Calculated properties

ωB97M-V/SMD//B3LYP-D4 gives the attack by the O atom of aqueous NH$_{2}$OH on MoO$_{3}$ (modeled by the MoO$_{2}$(OH)-OMoO$_{2}$OH cluster) with rupture of the Mo–O bond (3 extra explicit H2O, [etchant] = 1 M, incoming ligand coordinates to the metal first) (remark: this method missed its lab check; includes the metal's uptake of water; the metal may hold too few waters; forms with a further bridge, which can be much lower, were left out) an electronic energy change on forming the reactant complex from the isolated reactants of -109.9 kJ mol⁻¹, a relative electronic energy of TS1 (Mo–O formation and H transfer, separated reactants set to zero) of -83.4 kJ mol⁻¹, an electronic energy of the pre-cleavage intermediate bearing a new non-water ligand on the metal, referenced to the free reactants of -93.4 kJ mol⁻¹, an E$_{elec}$(TS2, Mo–O breaking and H transfer) − E$_{elec}$(separated reactants) of -52.8 kJ mol⁻¹ and a product complex (PC) electronic energy relative to infinitely separated reactants of -64.1 kJ mol⁻¹. RPBE//rev-vdW-DF2 predicts that the reaction SiHCl3* → SiHCl2* + Cl* on Ni/Si-terminated NiSi(111) precovered with 2.6 Si per nm² (1.16 nm² cell) has a reverse activation barrier from the separately adsorbed products of 2.15 eV and an E$_{TS}$ − E(gas-phase reactant) of 1.65 eV. GGA-PBEsol gives diffusion of the $\mathrm{Mn_{Nb}}$-$\mathrm{Vac_{Nb}}$ complex in niobium (path: the lowest for long-range travel) (remark: this method makes the host too soft in shear; an unconfirmed saddle; this method missed its lab check) a minimum ∂E$_{m}$/∂ε$_{biax}$ over orientations, (110) plane, tensile strain positive of -76 meV/%, a strain derivative of the migration barrier for biaxial strain in the (110) plane (tensile positive), maximum over orientations of 29 meV/% and a strain derivative of the migration barrier for uniaxial stress along [100] (tensile strain positive) of -15 meV/%. RPBE predicts that H$_{2}$S on the bare IrO$_{2}$(110) surface (coverage 0.83 per nm², reacted: split into SH (on Ir) and H (on O), 1 S-H bond opened) (remark: the same calculation in r2SCAN+rVV10 missed its lab check; the thin slab distorts; other products may be lower) has a reactive chemisorption energy, gas-phase reference (negative = exothermic) of -2.06 eV.